First-principles data

r2SCAN on HSE06 geometries run on monoclinic ZrO2 (P21/c), Si on Zr's site next to Ta on Zr's site, charge 0, spin 1/2, about C1 symmetry, nucleus: Zr with 7 O at 2.04 to 2.28 Å, 3.47 Å from the atom with the most spin (remark: hardly checked against measurements for such a metal; this charge is never the stable one; the isotropic part is numerically unsure by about 3 MHz; the isotropic part lacks core polarization; in a test radical the isotropic part was over 25% off the all-electron value) finished: ⁹¹Zr Fermi contact term A_iso = -6.68 MHz
r2SCAN on HSE06 geometries run on zircon-type O4SiZr, P dopant on a Si site next to a missing O atom, charge 0, spin 1/2, about Cs symmetry, nucleus: Zr with 7 O at 2.12 to 2.28 Å, 3.67 Å from the atom with the most spin (remark: hardly checked against measurements for such a metal; much of the isotropic part may be the PAW potential's error; the isotropic part is numerically unsure by about 3 MHz; the orbital term is left out, and may be large; the isotropic part lacks core polarization; in a test radical the isotropic part was over 25% off the all-electron value) finished: ⁹¹Zr Fermi contact term A_iso = 4.20 MHz
PBEsol on HSE06 geometries run on HfO4Zr (Pc, no. 7), Y dopant on a Zr site next to H in an interstitial position, polar orthorhombic phase, Hf and Zr in alternate (001) planes, charge +1, spin 1/2, about C1 symmetry, nucleus: Zr with 7 O at 2.07 to 2.20 Å and 1 H at 2.43 Å, 3.2 Å from the atom with the most spin (remark: a lower, rearranged state exists; the isotropic part is numerically unsure by about 3 MHz; the isotropic part lacks core polarization) finished: ⁹¹Zr Fermi contact term A_iso = 2.26 MHz